First-principles data

Crystal & Symmetry & Method & Remark & Mixing energy relative to Cd$_{4}$SSeTe$_{2}$ and Zn$_{4}$SSeTe$_{2}$ in the R3m structure [meV per atom] \\
\hline
Zn7CdS2Se2Te4 & Pm & DFT-PBE & doubtful: it includes the strain energy of another functional's geometry & 6.495 \\